Simulation summary

Calculations on BH2/Co(0001) with rev-vdW-DF2 yield a closest B(ads)–Co(surf) contact of 1.93 Å, a closest H(ads)–Co(surf) contact of 1.60 Å and a maximum B–H bond distance in the adsorbate of 1.36 Å.
Calculations on W on C's site in C (space group Fd-3m) (in its lowest form at each charge) with DD-r2SCAN yield an isotropic elastic dipole in charge state 0 (positive for lattice expansion) of 44.7 eV.
Calculations on the sublimation 1/3 Ga3(NMe2)3H6(s) → GaC2H8N(g) (molecular crystal, space group P21/c, 4 formula units per primitive cell) with rev-vdW-DF2 (remark: this method missed its lab check on differences between like compounds; this functional's sublimation energies depend on the pseudopotentials) yield a static sublimation energy without vibrational contributions of 123.0 kJ/mol and an enthalpy of sublimation at 298 K of 116.6 kJ/mol.
With BEEF-vdW on rescaled rev-vdW-DF2 geometries, we obtain for outward O diffusion at Ru(10-10) (1.4 O atoms/nm², from its most stable site up to 2.15 Å deep to that on the surface) an energy barrier for the entire pathway, neglecting zero-point vibrational energy of 0.05 eV.